HSE06 run on Hf2 Sn1 (I4/mmm), +1.5% biaxial strain in the (001) plane finished: mean Fermi velocity ⟨vF⟩ = 4.339 10⁵ m/s, strain energy = 6.566 meV per atom, half-trace of the in-plane stress tensor (compression negative) = 3.240 GPa